trigonal Ge5Si [P-3m1] was studied in DFT-LDA, where its frequency of the lowest Γ-point optical mode (negative values denote imaginary frequencies) equals 40.01 cm-1.